Compound  System  Method  Remark  Segregation energy from the sixth atomic layer to the second atomic layer (a fourfold site next to one cation) (negative if favourable) [eV]
pristine mixed-dimer-terminated InP(001)-2×4  neutral Be atom on In's site, 2.77 nm² supercell  RPBE//r2SCAN+rVV10  r2SCAN+rVV10 missed its lab check; includes a rearrangement of the surface  0.19